DFT results

crystal & space group & case & functional & remark & Seebeck coefficient S at T = 900 K and doping concentration 1e+18 cm⁻³ [μV/K] & Seebeck coefficient S at T = 900 K and doping concentration 1e+19 cm⁻³ [μV/K] & Seebeck coefficient S at T = 900 K and doping concentration 1e+20 cm⁻³ [μV/K] & Seebeck coefficient S at T = 900 K and doping concentration 1e+21 cm⁻³ [μV/K] \\
\hline
monoclinic CaSeO4·2H2O & No. 15 & hole-type charge carriers & r2SCAN + SOC & The holes are so heavy that they may hop rather than move in bands, which the calculation assumes & 876 & 677 & 479 & 282 \\
LiBH4 & Pnma & electrons & HSE06 + SOC & - & -831 & -633 & -434 & -238 \\
monoclinic CsAgN2O6 & No. 12 & conduction electrons & HSE06 + SOC & - & -787 & -588 & -390 & -191 \\
trigonal Dy2O2S (dysprosium oxysulfide) & No. 164 & conduction electrons & r2SCAN + SOC & - & -650 & -452 & -260 & -108 \\
monoclinic MgSeO3·2H2O & No. 14 & hole-type charge carriers & r2SCAN + SOC & The holes are so heavy that they may hop rather than move in bands, which the calculation assumes & 834 & 635 & 437 & 238 \\
orthorhombic Hf3PN6 & No. 36 & conduction electrons & r2SCAN + SOC & The undoped crystal's own electrons and holes change the coefficient by 10 μV/K or more up to 10²¹ per cm³ at 300 K, up to 10²¹ at 600 K and up to 10²¹ at 900 K, and the second set's often at heavier doping and lower temperature too. Those values, of which some even have their sign reversed, hang on the overlap, and on giving electrons and holes the same relaxation time. r2SCAN can close a real gap. HSE06 gives these bands no gap & -3 & -3 & -3 & 2 \\
orthorhombic La2TeO6 (lanthanum orthotellurate) & No. 19 & hole-type charge carriers & r2SCAN + SOC & The holes are so heavy that they may hop rather than move in bands, which the calculation assumes & 833 & 634 & 436 & 237 \\
SiN2 & Pa-3 & holes & r2SCAN + SOC & - & 777 & 578 & 380 & 186 \\
tetragonal Ca2Sb & No. 139 & conduction electrons & r2SCAN + SOC & The undoped crystal's own electrons and holes change the coefficient by 10 μV/K or more up to 10¹⁹ per cm³ at 300 K, up to 10²⁰ at 600 K and up to 10²⁰ at 900 K, and the second set's often at heavier doping and lower temperature too. Those values hang on the gap, and on giving electrons and holes the same relaxation time. r2SCAN usually makes a gap too narrow. HSE06 gives these bands a gap of 0.43 eV & -84 & -86 & -100 & -84 \\
triclinic C4H5AgN4S2 & No. 2 & conduction electrons & r2SCAN + SOC & - & -738 & -539 & -340 & -134 \\
orthorhombic LaRbF4 & No. 62 & conduction electrons & r2SCAN + SOC & The electrons are so heavy that they may hop rather than move in bands, which the calculation assumes & -939 & -741 & -542 & -344 \\
Sr4Zr3O10 & I4/mmm & holes & HSE06 + SOC & - & 814 & 616 & 419 & 228 \\